According to r²SCAN, an ordered alloy formed by replacing 1 out of every 8 N atoms with Si in titanium mononitride (TiN) (space group Fm-3m) (neutral Ti8N7Si cell of symmetry Fm-3m) (remark: good to about 1 Å³) has a solute-induced change in volume ΔV per atom of silicon, referenced to the pure matrix of 13.0 Å3. At the HSE06 on r2SCAN geometries level, a Zn atom (bonded to 4 O at 1.90 to 2.34 Å) in amorphous oxide of Ga and Zn in the atomic ratio 1:5 (quenched structure 4, no defects) (remark: such values missed their lab check; a learned potential made the glass) shows a nuclear quadrupole coupling constant C_Q of ⁶⁷Zn of 23.2 MHz. At the r²SCAN level, Zn<sub>Cu</sub> in cuprite (copper(I) oxide) (in the q = -1 charge state) shows a q<sub>Bader</sub>(O) for one atom 3.4 Å from the defect center of -1.10 e, a mean QTAIM charge q(Cu) of 2 atoms 3.5 Å from the centre of the defect of 0.54 e and a q<sub>Bader</sub>(Cu) for one atom 3.8 Å from the defect center of 0.55 e. According to transition-state theory on PBEsol, an isolated Co adatom on Ru(0001) with 25% Pb in the top layer (remark: not checked against measurements; a lower site may have been missed; the adatom is metastable, as it's lower once it enters or rearranges the surface; a lower route may have been missed; the added element's arrangement is assumed) has a hop frequency per pathway in the easiest direction at 25 °C of 4.5e-05 s⁻¹, a hop frequency per pathway in the easiest direction at 100 °C of 0.13 s⁻¹, a hop frequency per pathway in the easiest direction at 250 °C of 1100 s⁻¹ and a hop frequency per pathway in the easiest direction at 400 °C of 180000 s⁻¹. At the transition-state theory with Eckart tunneling on r2SCAN-D4//ωB97X-D3(BJ) level, the gas-phase silylation Co(CH2CHCH2)(CO)3 + SiHCl3 → Co(SiCl3)(CO)3 + CH3CHCH2 (remark: not checked against measurements; part of the path wasn't followed, so the barrier may be higher) shows a log10 k at 100 °C (high-pressure limit, k in cm³ molecule⁻¹ s⁻¹) of -25.6, a log10 k at 200 °C (high-pressure limit, k in cm³ molecule⁻¹ s⁻¹) of -23.4, a log10 k at 300 °C (high-pressure limit, k in cm³ molecule⁻¹ s⁻¹) of -21.9 and a log10 k at 400 °C (high-pressure limit, k in cm³ molecule⁻¹ s⁻¹) of -20.8. According to PBE0-D3(BJ) on r2SCAN+rVV10 geometries, the reaction Si-Si + HBr → Si-Br + H-Si of one molecule with one Si-Si bond in hydrogenated amorphous SiC with 42 atomic percent hydrogen (simulated as Si<sub>40</sub>C<sub>44</sub>H<sub>60</sub>) (for one 2.31 Å bond taken as typical, with Si (coordinated to 2 C and 2 Si, at 103°, 113° and 114° to the bond) displaced from the attacked Si (coordinated to 1 H, 2 C and 1 Si)) (remark: the glass is a bond-switching model) has a calculated E<sub>LUMO</sub> − E<sub>HOMO</sub> at Γ for the starting cell without the molecule of 4.35 eV, a calculated reactant-state energy gap of the cell at the Gamma point (molecule alongside) of 4.30 eV and a calculated band gap E<sub>g</sub> of the simulation cell (Γ point, product) of 4.35 eV. According to optB86b-vdW on r2SCAN geometries, Na dissolved in niobium disilicide (NbSi<sub>2</sub>) (space group P6<sub>2</sub>22) (chemical-potential range limited by precipitation of the pure elements or by vacancies forming spontaneously, without other compounds as competing phases) (remark: not checked against measurements) has an equilibrium E<sub>a</sub> for interstitial diffusion from the ground-state site, Nb-rich of 4.21 eV and an equilibrium E<sub>a</sub> for interstitial diffusion from the ground-state site, Si-rich of 4.21 eV. According to optB88-vdW on rev-vdW-DF2 geometries, an ordered monolayer of the amine C6H7N (R-NH2 → RNH2*, R = phenyl) on bare Cu(110) (3.72 molecules per nm², 1 per cell) (remark: not checked against measurements; noisy by about 0.05 eV) has a surface work function prior to functionalisation of 4.75 eV. At the r2SCAN+rVV10 level, a Cl atom (in Cl2Hf; bonded to Hf) of the adsorbed product of the step O-H* + O-HfCl3* → (O)2HfCl2* + HCl (earlier: HfCl4 binds at O-H and loses Cl as HCl) on surface-hydroxylated m-HfO<sub>2</sub>(001) (7.6 OH_br/nm²) (surface coverage 0.95 nm⁻²) (remark: the product may have lower forms) shows a d_Cl-Hf of 2.36 Å and a z coordinate relative to the highest non-hydrogen atom of the slab without adsorbate of 3.1 Å. At the harmonic transition-state theory on rev-vdW-DF2 level, the reaction Si2H6* → SiH3SiH2* + H* on Si-terminated MnP-type RhSi(011) (axes b < a < c) precovered with 4.4 CH2CHCH2 per nm² (periodic surface cell of 1.58 square nanometres) (remark: this method missed its lab check on clean surfaces' barriers; the barrier may be too high, as the path starts above the reactants' lowest state; the layer rearranges into a higher form than its reference, and a lower one may exist; the saddle is mainly another motion than the bond's breaking) shows a log10 of the reactive sticking coefficient at 300 °C, neglecting site blocking by the layer of -11.7. According to HSE06 on r2SCAN geometries, an O atom (bonded to 3 Ga; to 3 Ga and 1 Zn without the defect; 2.61 Å from the defect) at an O vacancy holding two H (charge +2; as one H on metal and a hydroxyl; the missing O was bonded to 3 Ga; nearest metals Ga at 1.6 Å, Ga at 2.6 Å, Ga at 3.0 Å, Ga at 3.3 Å and Ga at 3.3 Å) in amorphous Ga-Zn oxide (Ga:Zn = 5:1) (remark: such values missed their lab check; a learned potential made the glass) has a ¹⁷O C_Q of 5.98 MHz. According to r²SCAN, Pd on Si's site next to interstitial H in diamond cubic Si (space group Fd-3m) (in its lowest form at each charge) has an E(+1/0) - E<sub>VBM</sub> of 0.28 eV, a d(E<sub>T</sub> − E<sub>V</sub>)/dp, +1/0 level of -1 meV/GPa and a pressure coefficient of the (+1/0) transition level relative to the conduction band, as depth below the CBM of -17 meV/GPa. According to HSE06 on r2SCAN geometries, an O atom (bonded to 2 In and 2 Zn at 2.00 to 2.34 Å) in amorphous mixed oxide of indium, gallium and zinc in the atomic proportions 5:1:6 (quenched structure 6, no defects) (remark: such values missed their lab check; a learned potential made the glass; the sign means little, as η is near 1) has a ¹⁷O C_Q of -2.84 MHz. According to rev-vdW-DF2//r2SCAN+rVV10, the reaction O-H* + Ta(NtBu)(NEt2)3 → O-Ta(NtBu)(NEt2)2* + HNEt2 (first ligand exchange) on hydroxylated α-Al2O3(0001), with 15.3 bridging OH per nm² (1.37 nm² cell) (remark: r2SCAN+rVV10 missed its lab check on barriers) has an activation barrier from the adsorbed state of 1.10 eV, an apparent activation energy (TS relative to the separated reactants) of 0.01 eV and a reverse barrier height with respect to an intermediate of 0.21 eV. At the optB86b-vdW on r2SCAN geometries level, vacancy-mediated Mg diffusion in intermetallic Ni<sub>2</sub>Al<sub>3</sub> (space group P-3m1) (from substitutional Mg on the Ni sublattice plus an Ni vacancy, the most stable pair having Mg on an Al site) (remark: the same calculation in r2SCAN missed its lab check; an upper bound) shows a Q at fixed vacancy concentration of 1.79 eV. According to r²SCAN, a Ga atom (bonded to 4 O; 3.88 Å from the defect) at interstitial H (charge -1; as H on metal; nearest metals Ga at 1.6 Å, Zn at 1.9 Å, Ga at 3.0 Å, Ga at 3.3 Å and Ga at 3.6 Å) in amorphous oxide of Ga and Zn in the atomic ratio 2:1 (remark: such values missed their lab check; a learned potential made the glass; usually not the lowest form at this charge; includes a lasting rearrangement of the glass) has a nuclear quadrupole coupling constant C_Q of ⁷¹Ga of 17.1 MHz and a quadrupole asymmetry parameter η of 0.36.